DFT results

Compound	Symmetry	Case	Theory	Softest optical mode frequency at q = 0 (negative if unstable) [cm⁻¹]
Ag₄SrBaGe₂Si₂	Amm2, orthorhombic	under biaxial strain of +3% in the (001) plane	r²SCAN	39.54